Simulation summary

Within GGA-PBE, trigonal cesium barium titanium sulfide (Cs2BaTiS4) in P-3m1 is found to have a net magnetic moment μ of 0.1 μB per atom.